When Co$_7$PN (space group F$\bar{4}$3m) is calculated with DFT-PBE, the ΔE$_f$ is 0.00 eV per atom.
When TlBiTe$_2$ (thallium bismuth ditelluride) (space group R$\bar{3}$m) is calculated with r²SCAN+rVV10, the ΔE$_f$ is -0.35 eV per atom.
We ran DFT-PBE on Ba$_2$AgBSe$_4$ (space group I$\bar{4}$2m) and found that its ΔE$_f$ is -0.96 eV per atom.
When LaGeSb (space group Cmcm) is calculated with DFT-r2SCAN, the ΔE$_f$ is -0.93 eV per atom.
We ran DFT-PBE on V6ZnP (space group Pm-3) and found that its ΔE$_f$ is -0.28 eV per atom.
We ran r²SCAN+D4 on LiBi$_3$O$_4$I$_2$ (space group Amm2) and found that its ΔE$_f$ is -1.35 eV per atom.
When Cu$_2$Mn$_3$O$_8$ (space group C2/m) is calculated with r²SCAN+rVV10, the ΔE$_f$ is -1.66 eV per atom.
When Rh$_6$BeP$_4$ (space group P$\bar{4}$3m) is calculated with DFT-r2SCAN, the ΔE$_f$ is -0.65 eV per atom.